First-principles data

Q: What does HSE06 ΔSCF on r2SCAN+rVV10 geometries give for a Cl atom (in Cl4W; bonded to W) of the adsorbed product of the step O-H* + WCl5 → O-WCl4* + HCl on OH-terminated m-HfO2(-111) (terminal OH: 2.3 nm⁻², bridging OH: 2.3 nm⁻²) (at a coverage of 0.76/nm²) (remark: not checked against measurements; the product may have lower forms)?
A: The core-level Cl 2p3/2 binding-energy shift (relative to Cl bonded to H in gaseous HCl) is -3.92 eV.

Q: What does r2SCAN ΔSCF on r2SCAN+rVV10 geometries give for a Cl atom (in Cl5Si2; bonded to Si; one of 4 alike) of the adsorbed product of the step O-H* + Si2Cl6 → O-Si(SiCl3)Cl2* + HCl (SiCl3 = trichlorosilyl) on hydroxylated bixbyite In2O3(111) surface with 3.4 bridging OH groups per nm² (at a coverage of 0.56/nm²) (remark: not checked against measurements; the product may have lower forms)?
A: The core-level Cl 2p3/2 binding-energy shift (relative to Cl bonded to Si in gaseous Si2Cl6) is -2.38 eV, the initial-state part of the Cl 2p3/2 shift (relative to Cl bonded to Si in gaseous Si2Cl6) is -1.40 eV and the final-state (screening) part of the Cl 2p3/2 shift (relative to Cl bonded to Si in gaseous Si2Cl6) is -0.98 eV.

Q: What does r2SCAN ΔSCF on r2SCAN+rVV10 geometries give for a Cl atom (in Cl2Mo; bonded to Mo; Cl-Mo 2.24 Å) of the adsorbed product of the step O-H* + (O)2MoCl3* → (O)3MoCl2* + HCl (earlier: MoCl5 binds at O-H and loses Cl as HCl, then the grafted group loses Cl as HCl to another O-H) on amorphous SiO2 with 4.1 OH per nm² (coverage 0.69 per nm²) (remark: not checked against measurements; one small patch, and a learned potential made the glass; the surface is metastable, as it has a lower form; the product may have lower forms)?
A: The core-level Cl 2p3/2 binding-energy shift (relative to Cl bonded to H in gaseous HCl) is -1.98 eV, the initial-state part of the Cl 2p3/2 shift (relative to Cl bonded to H in gaseous HCl) is 0.44 eV and the final-state (screening) part of the Cl 2p3/2 shift (relative to Cl bonded to H in gaseous HCl) is -2.42 eV.

Task: estimate the PBEsol ΔSCF on r2SCAN+rVV10 geometries result for a Cl atom (bonded to Si of the surface) of reacted ClF3 (split into Cl (on Si) and 3 × F (on Si)) on F–Si(100)(2×1) with one Si–F bond per dimer atom (at a coverage of 0.85/nm²) (remark: not checked against measurements; other products may be lower).
Answer: core-level Cl 2p3/2 binding-energy shift (relative to Cl bonded to 3 F in gaseous ClF3) -6.91 eV

Task: estimate the r2SCAN ΔSCF on r2SCAN+rVV10 geometries result for a Cl atom (bonded to Mo, and to 3 Co of the surface) of intact adsorbed MoOCl4 on bare Co(0001) (coverage 1.19 per nm²) (remark: not checked against measurements; at best metastable, as a reacted form is lower).
Answer: core-level Cl 2p3/2 binding-energy shift (relative to Cl bonded to Mo in gaseous MoOCl4, after adding the adsorbate-free surface's work function) -1.95 eV, initial-state part of the Cl 2p3/2 shift (relative to Cl bonded to Mo in gaseous MoOCl4, after adding the adsorbate-free surface's work function) 0.54 eV and final-state (screening) part of the Cl 2p3/2 shift (relative to Cl bonded to Mo in gaseous MoOCl4, after adding the adsorbate-free surface's work function) -2.49 eV

Q: What does PBEsol ΔSCF on r2SCAN+rVV10 geometries give for a Cl atom (in Cl3H5HfN3Ti; bonded to Ti; one of 2 alike) of the adsorbed product of the step Hf-N-H* + TiCl4 → Hf-N-TiCl3* + HCl (earlier: HfCl4 binds at N-H and loses Cl as HCl, then NH3 replaces the grafted group's Cl with NH2, releasing HCl (three times)) on β-Si3N4(0001) surface with 6.0 NH2 and 6.0 NH groups per nm² (at a coverage of 0.67/nm²) (remark: not checked against measurements; the product may have lower forms)?
A: The core-level Cl 2p3/2 binding-energy shift (relative to Cl bonded to Ti in gaseous TiCl4) is -4.23 eV.

Task: estimate the PBEsol ΔSCF on r2SCAN+rVV10 geometries result for a Cl atom (bonded to Si and Co of the surface) of reacted PCl3 (split into P (on Co and Si), 2 × Cl (on Si) and Cl (on Co and Si)) on bare CoSi2(111), ending in a Si-Co-Si trilayer (coverage 0.91 per nm²) (remark: not checked against measurements; other products may be lower).
Answer: core-level Cl 2p3/2 binding-energy shift (relative to Cl bonded to P in gaseous PCl3, after adding the adsorbate-free surface's work function) -1.98 eV

Q: What does PBEsol ΔSCF on r2SCAN+rVV10 geometries give for a Cl atom (bonded to Al; accepting an H bond from O; one of 3 alike) of intact adsorbed AlCl3 on hydroxylated (001) surface of anatase TiO2 with 4.7 terminal OH groups per nm² (at a coverage of 0.78/nm²) (remark: not checked against measurements; the real surface's full reconstruction is left out)?
A: The core-level Cl 2p3/2 binding-energy shift (relative to Cl bonded to Al in gaseous AlCl3) is -2.05 eV.

Q: What does HSE06 ΔSCF on r2SCAN+rVV10 geometries give for a Cl atom (bonded to Mo; accepting 2 H bonds from O; one of 4 alike) of intact adsorbed MoCl5 on amorphous Al2O3 with 7.2 OH per nm² (coverage 0.90 per nm²) (remark: not checked against measurements; one small patch, and a learned potential made the glass; the surface is metastable, as it has a lower form)?
A: The core-level Cl 2p3/2 binding-energy shift (relative to Cl bonded to H in gaseous HCl) is -3.52 eV.

Task: estimate the PBEsol ΔSCF on r2SCAN+rVV10 geometries result for a Cl atom (bonded to Si of the surface) of reacted WCl5 (split into Cl4W (on Ni and Si) and Cl (on Si)) on bare NiSi(010), in the setting Pnma, whose b is the shortest axis (coverage 0.89 per nm²) (remark: not checked against measurements; the thin slab distorts; the surface is metastable, as it has a lower form; other products may be lower).
Answer: core-level Cl 2p3/2 binding-energy shift (relative to Cl bonded to H in gaseous HCl, after adding the adsorbate-free surface's work function) -4.07 eV

Task: estimate the HSE06 ΔSCF on r2SCAN+rVV10 geometries result for a Cl atom (bonded to As of the surface) of reacted Cl2 (split into Cl (on In) and Cl (on As)) on clean (110) surface of In0.5Ga0.5As (at a coverage of 0.69/nm²) (remark: not checked against measurements; the alloy is an ordered stand-in; other products may be lower).
Answer: core-level Cl 2p3/2 binding-energy shift (relative to Cl bonded to Cl in gaseous Cl2) -4.35 eV

Task: estimate the r2SCAN ΔSCF on r2SCAN+rVV10 geometries result for a Cl atom (bonded to Nb) of intact adsorbed NbCl5 on clean Rh(111) (at a coverage of 1.01/nm²) (remark: not checked against measurements; at best metastable, as a reacted form is lower; a charge-transfer final state, so the main line may lie higher).
Answer: core-level Cl 2p3/2 binding-energy shift (relative to Cl bonded to Nb in gaseous NbCl5, a mean over 5 such atoms, after adding the adsorbate-free surface's work function) -3.23 eV and final-state (screening) part of the Cl 2p3/2 shift (relative to Cl bonded to Nb in gaseous NbCl5, a mean over 5 such atoms, after adding the adsorbate-free surface's work function) -1.93 eV

Task: estimate the r2SCAN ΔSCF on r2SCAN+rVV10 geometries result for a Cl atom (in Cl3HOTa; bonded to Ta) of the adsorbed product of the step O-TaCl4* + H2O → O-TaCl3(OH)* + HCl (earlier: TaCl5 binds at O-H and loses Cl as HCl) on amorphous InGaZnO4 bearing 6.9 OH groups per square nanometer (at a coverage of 0.86/nm²) (remark: not checked against measurements; one small patch, and a learned potential made the glass; the surface is metastable, as it has a lower form; the product may have lower forms).
Answer: core-level Cl 2p3/2 binding-energy shift (relative to Cl bonded to Ta in gaseous TaCl5, a mean over 5 such atoms) -1.92 eV, initial-state part of the Cl 2p3/2 shift (relative to Cl bonded to Ta in gaseous TaCl5, a mean over 5 such atoms) -1.20 eV and final-state (screening) part of the Cl 2p3/2 shift (relative to Cl bonded to Ta in gaseous TaCl5, a mean over 5 such atoms) -0.72 eV

Task: estimate the r2SCAN ΔSCF on r2SCAN+rVV10 geometries result for a Cl atom (in Cl4W; bonded to W, and to Ru of the surface; one of 3 alike) of reacted WCl6 (split into Cl4W (on Ru) and 2 × Cl (on Ru)) on clean Ru(0001) (at a coverage of 0.99/nm²) (remark: not checked against measurements; other products may be lower).
Answer: core-level Cl 2p3/2 binding-energy shift (relative to Cl bonded to W in gaseous WCl6, after adding the adsorbate-free surface's work function) -1.82 eV, initial-state part of the Cl 2p3/2 shift (relative to Cl bonded to W in gaseous WCl6, after adding the adsorbate-free surface's work function) 0.36 eV and final-state (screening) part of the Cl 2p3/2 shift (relative to Cl bonded to W in gaseous WCl6, after adding the adsorbate-free surface's work function) -2.18 eV

Q: What does PBEsol ΔSCF on r2SCAN+rVV10 geometries give for a Cl atom (in Cl4Ta; bonded to Ta, and to Ga of the surface; Cl-Ta 2.40 Å, Cl-surface Ga 2.36 Å; one of 2 alike) of reacted TaCl5 (split into Cl4Ta (on Ga and O) and Cl (on Ga)) on clean β-Ga2O3(010) surface (at a coverage of 0.73/nm²) (remark: not checked against measurements; the surface is metastable, as it has a lower form; other products may be lower)?
A: The core-level Cl 2p3/2 binding-energy shift (relative to Cl bonded to Ta in gaseous TaCl5, a mean over 5 such atoms) is -0.49 eV.

Task: estimate the r2SCAN ΔSCF on r2SCAN+rVV10 geometries result for a Cl atom (in Cl3Nb; bonded to Nb; Cl-Nb 2.33 Å) of reacted NbCl5 (split into Cl3Nb (on Al and Ru) and 2 × Cl (on Al and Ru)) on clean (110) surface of RuAl (at a coverage of 1.00/nm²) (remark: not checked against measurements; other products may be lower).
Answer: core-level Cl 2p3/2 binding-energy shift (relative to Cl bonded to Nb in gaseous NbCl5, a mean over 5 such atoms, after adding the adsorbate-free surface's work function) -2.45 eV, initial-state part of the Cl 2p3/2 shift (relative to Cl bonded to Nb in gaseous NbCl5, a mean over 5 such atoms, after adding the adsorbate-free surface's work function) -0.27 eV and final-state (screening) part of the Cl 2p3/2 shift (relative to Cl bonded to Nb in gaseous NbCl5, a mean over 5 such atoms, after adding the adsorbate-free surface's work function) -2.18 eV

Q: What does r2SCAN ΔSCF on r2SCAN+rVV10 geometries give for a Cl atom (in ClH2Si; bonded to Si) of reacted SiH2Cl2 (split into ClFH2Si (with F from the slab, with no bond to the surface) and Cl (on Al)) on AlN(10-10), with one F on each top Al and one H on each top N (coverage 1.08 per nm²) (remark: not checked against measurements; other products may be lower)?
A: The core-level Cl 2p3/2 binding-energy shift (relative to Cl bonded to Si in gaseous SiH2Cl2) is -0.17 eV, the initial-state part of the Cl 2p3/2 shift (relative to Cl bonded to Si in gaseous SiH2Cl2) is 0.74 eV and the final-state (screening) part of the Cl 2p3/2 shift (relative to Cl bonded to Si in gaseous SiH2Cl2) is -0.91 eV.

Q: What does RPBE ΔSCF on r2SCAN+rVV10 geometries give for a Cl atom (bonded to 3 Pd of the surface) of the adsorbed product of the step MoCl5 → MoCl4* + Cl* on clean Pd(111) (at a coverage of 0.95/nm²) (remark: not checked against measurements; may be in another magnetic state; the product may have lower forms)?
A: The core-level Cl 2p3/2 binding-energy shift (relative to Cl bonded to H in gaseous HCl, after adding the adsorbate-free surface's work function) is -4.27 eV.

Q: What does PBEsol ΔSCF on r2SCAN+rVV10 geometries give for a Cl atom (in ClSi; bonded to Si) of reacted SiCl4 (split into ClSi (on Ta) and 3 × Cl (on Ta)) on clean Ta(110) (at a coverage of 0.81/nm²) (remark: not checked against measurements; other products may be lower)?
A: The core-level Cl 2p3/2 binding-energy shift (relative to Cl bonded to Si in gaseous SiCl4, after adding the adsorbate-free surface's work function) is -2.90 eV.

Task: estimate the PBEsol ΔSCF on r2SCAN+rVV10 geometries result for a Cl atom (bonded to B; accepting 2 H bonds from N; one of 3 alike) of intact adsorbed BCl3 on TiN(111) with a full NH adlayer extending the nitrogen sublattice (at a coverage of 1.08/nm²) (remark: not checked against measurements; an idealized termination).
Answer: core-level Cl 2p3/2 binding-energy shift (relative to Cl bonded to B in gaseous BCl3, after adding the adsorbate-free surface's work function) -5.21 eV

Task: estimate the PBEsol ΔSCF on r2SCAN+rVV10 geometries result for a Cl atom (in Cl2Si; bonded to Si; one of 2 alike) of the adsorbed product of the step SiCl3* → SiCl2* + Cl* (earlier: Si2Cl6 dissociates at its bond to SiCl3; SiCl3 = trichlorosilyl) on bare Ge(100), with buckled dimers (p(2×2)) (coverage 0.78 per nm²) (remark: not checked against measurements; the product may have lower forms).
Answer: core-level Cl 2p3/2 binding-energy shift (relative to Cl bonded to Si in gaseous Si2Cl6) -2.56 eV

Task: estimate the r2SCAN ΔSCF on r2SCAN+rVV10 geometries result for a Cl atom (in AlCl2; bonded to Al; accepting an H bond from O) of the adsorbed product of the step O-H* + AlCl3 → O-AlCl2* + HCl on amorphous Ta2O5 bearing 4.7 OH groups per square nanometer (at a coverage of 0.79/nm²) (remark: not checked against measurements; one small patch, and a learned potential made the glass; the surface is metastable, as it has a lower form; the product may have lower forms).
Answer: core-level Cl 2p3/2 binding-energy shift (relative to Cl bonded to Al in gaseous AlCl3) -3.29 eV, initial-state part of the Cl 2p3/2 shift (relative to Cl bonded to Al in gaseous AlCl3) -2.06 eV and final-state (screening) part of the Cl 2p3/2 shift (relative to Cl bonded to Al in gaseous AlCl3) -1.23 eV

Task: estimate the RPBE ΔSCF on r2SCAN+rVV10 geometries result for a Cl atom (bonded to Si, and to Ta of the surface; one of 3 alike) of intact adsorbed SiHCl3 on distorted cubic TaN(100) without adsorbates (at a coverage of 0.65/nm²) (remark: not checked against measurements; the thin slab distorts; the surface is metastable, as it has a lower form; partly dissociated, with a bond stretched by over 18%; the slab is probably too thin, so it may be 0.4 eV off; at best metastable, as a reacted form is lower).
Answer: core-level Cl 2p3/2 binding-energy shift (relative to Cl bonded to Si in gaseous SiHCl3, after adding the adsorbate-free surface's work function) -3.99 eV

Q: What does r2SCAN ΔSCF on r2SCAN+rVV10 geometries give for a Cl atom (bonded to In of the surface) of reacted SiH2Cl2 (split into ClH2Si (on P) and Cl (on In)) on clean (110) surface of InP (at a coverage of 0.68/nm²) (remark: not checked against measurements; other products may be lower)?
A: The core-level Cl 2p3/2 binding-energy shift (relative to Cl bonded to Si in gaseous SiH2Cl2) is -3.87 eV, the initial-state part of the Cl 2p3/2 shift (relative to Cl bonded to Si in gaseous SiH2Cl2) is -1.61 eV and the final-state (screening) part of the Cl 2p3/2 shift (relative to Cl bonded to Si in gaseous SiH2Cl2) is -2.26 eV.